{"formula": "Pd5Sn", "sg": "Cmmm", "xc": "r²SCAN", "remark": "doubtful: two programs disagree under PBEsol", "refractive index at 193 nm": 1.276}
{"formula": "ordered In0.5Ga0.5As0.5Sb0.5", "sg": "P2221", "xc": "HLE16", "remark": "doubtful", "refractive index at 193 nm": 1.022}
{"formula": "YSe2", "sg": "Immm", "xc": "LDA", "refractive index at 193 nm": 1.684, "extinction coefficient at 193 nm": 2.196}